Calculated properties

Crystal, System, Method, Remark, Result
GeSe in non-crystalline form, "reaction Ge-Se + NH3 → Ge-NH2 + H-Se of one molecule with one Ge-Se bond, at one 2.4 Å bond picked as typical, with the attacked Ge bonded to 2 Se and 2 Ge, and the leaving Se to 2 Ge at an angle of 94° to the bond, before the molecule comes", r2SCAN+rVV10, a learned potential made the glass, Bader effective charge of the Ge being attacked 0.51 e; Bader charge of the leaving selenium -0.62 e
GeSe₂ in non-crystalline form, "reaction Ge-Se + HF → Ge-F + H-Se of one molecule with one Ge-Se bond, initial state with the molecule next to one 2.56 Å bond chosen for a low-lying TS, where the attacked Ge has 2 Se neighbors and the leaving Se has 2 Ge, at 111° to that bond", r2SCAN+rVV10, a learned potential made the glass, Bader effective charge of the Ge being attacked 0.74 e; Bader charge of the leaving selenium -0.58 e; net atomic charge of the molecule's F from Bader analysis -0.81 e; AIM charge on the hydrogen atom being transferred 0.69 e